When rhombohedral Mo3 Nb3 Si2 (space group R32) is calculated with r2SCAN meta-GGA, the bulk modulus B$_{0}$ is 227 GPa.
We ran r2SCAN meta-GGA on SnP3 (space group R-3m) and found that its bulk modulus B$_{0}$ is 48 GPa.
When tetragonal Pt4 Rh4 W1 (space group I4/mmm) is calculated with r2SCAN meta-GGA, the bulk modulus B$_{0}$ is 289 GPa.
When orthorhombic Bi5 Ca1 Y4 (space group Immm) is calculated with r2SCAN+rVV10, the bulk modulus B$_{0}$ is 54 GPa.
When Ba2V3F12 (space group P-1) is calculated with r2SCAN+U, the bulk modulus B$_{0}$ is 57 GPa.
When tetragonal Nb3 Sn1 Ta4 (space group P4/mmm) is calculated with r2SCAN meta-GGA, the bulk modulus B$_{0}$ is 181 GPa.
When cubic Co1 Ga3 Sc1 (space group Pm$\bar{3}$m) is calculated with r2SCAN meta-GGA, the bulk modulus B$_{0}$ is 107 GPa.
When tetragonal As4 Cu2 Ge1 Si1 (space group I$\bar{4}$) is calculated with r2SCAN meta-GGA, the bulk modulus B$_{0}$ is 79 GPa.
When tetragonal Al1 Cr4 Nb5 (space group P4/mmm) is calculated with r2SCAN meta-GGA, the bulk modulus B$_{0}$ is 179 GPa.
We ran r2SCAN meta-GGA on orthorhombic Cr2 Pt3 Rh3 (space group Pmmm) and found that its bulk modulus B$_{0}$ is 232 GPa.
When CsGaTe2 (space group C2/c) is calculated with r2SCAN+rVV10, the bulk modulus B$_{0}$ is 21 GPa.
When ScFe2Pt9 (space group P4/mmm) is calculated with r2SCAN meta-GGA, the bulk modulus B$_{0}$ is 238 GPa.